Within r2SCAN+rVV10, C22H20CdN6O10 [P-1, No. 2] is found to have a NN Cd–N separation of 2.25 angstrom.